First-principles data

## wurtzite ZnO, Mo_Zn, in the q = +4 charge state
DFT-r2SCAN results
remark: rough, as a distortion around the defect is nearly unstable
spring constant along the Mo–O axis for each of the 4 nearest O atoms: 28.6 eV/Å²